First-principles data

- Si on Ga's site with added H near the interface of Al2O3 on cation-terminated In0.5Ga0.5As(001), depth 3.7 Å in In0.5Ga0.5As from interface 1, upper cation-terminated In0.5Ga0.5As(001)/Al2O3 interface: HSE (remark: one site in one model; the passivant doesn't stay bonded at the defect; includes a wider rearrangement of the stack; not checked against measurements) binding energy (positive if bound) relative to interstitial H 7.3 Å into the In0.5Ga0.5As (Fermi level at the VBM of In0.5Ga0.5As) 0.29 eV, binding energy (positive if bound) relative to interstitial H 7.3 Å into the In0.5Ga0.5As (Fermi level at mid-gap of In0.5Ga0.5As) 0.29 eV